Computed values

ordered Ga$_{2}$Se$_{1.5}$S$_{1.5}$ (P1) was studied in PET-MAD-S 1.6+D3(BJ) (machine-learned potential), where its bulk modulus B equals 41 GPa. Zn$_{2}$Ni$_{2}$TiSiO$_{8}$ (Imm2) was studied in DFT (PBEsol), where its bulk modulus B equals 197 GPa.